PBEsol gives a (110)-oriented zinc-blende BP surface in F4̄3m (thickness t = 16.1 Å) a conduction band minimum below the vacuum level of 5.20 eV.
LDA gives a (112̄0)-oriented ZnCdO₂ surface in R3m (thickness t = 8.3 Å) a conduction band minimum below the vacuum level of 5.22 eV.
r2SCAN gives the (110) surface of Li4NH in I41/a (8.5 Å film) a conduction band minimum below the vacuum level of 1.32 eV.
PBE predicts that a (112̄0)-oriented LuLaO₃ surface in P3m1 (thickness t = 5.6 Å) has a conduction band minimum below the vacuum level of 1.50 eV.
PBE+D3 predicts that a (010)-oriented Ge₂N₂O surface in Cmc2₁ (thickness t = 11.7 Å) has a conduction band minimum below the vacuum level of 4.89 eV.
PBEsol gives a (010)-oriented film of Si₂N₂O (thickness ≈ 8 Å, P substituted for the outermost N) a conduction band minimum below the vacuum level of 4.01 eV.
PBE+D3 predicts that a (112̄0)-oriented Al₃PAs₂ surface in P3m1 (thickness t = 4.0 Å) has a conduction band minimum below the vacuum level of 3.51 eV.
PBEsol predicts that the (11-20) surface of AlBN2 in R3m (4.3 Å film) has a conduction band minimum below the vacuum level of 3.83 eV.
HSE03 predicts that a sheet of SnSi3H (with F for the outermost H) has a conduction band minimum below the vacuum level of 5.87 eV.
PW91 predicts that a (112̄0)-oriented AlInPSb surface in R3m (thickness t = 8.6 Å) has a conduction band minimum below the vacuum level of 3.81 eV.
PBE+D3(BJ) gives a sheet of ZrTe5 in Cmcm (2 layers) (remark: doubtful: the k-points may have missed a band edge, or a crossing of bands) a conduction band minimum below the vacuum level of 4.37 eV.
rev-vdW-DF2 gives a freestanding sheet of Ge₂PBr in Pmn2₁ (2 layers thick) a conduction band minimum below the vacuum level of 4.51 eV.